Simulation summary

MgAuF4 (P21/c) by HSE06 (remark: without LO-TO splitting) -> highest phonon wavenumber at q = 0 (without LO–TO splitting) 489 cm-1
Nb2CrMn (Fm-3m), on the lattice of Nb2CrRu by r2SCAN -> average distance from each atom to its closest neighbor 2.705 Å, average distance from the Mn site to its 8 nearest neighbors 2.705 Å
CuAl3P2Se2 (P-4m2), -1% biaxial strain in the (001) plane by PBEsol (remark: without LO-TO splitting) -> highest phonon wavenumber at q = 0 (without LO–TO splitting) 452 cm-1
Al2CO (P-4m2) by LDA -> electron effective mass 0.27 mₑ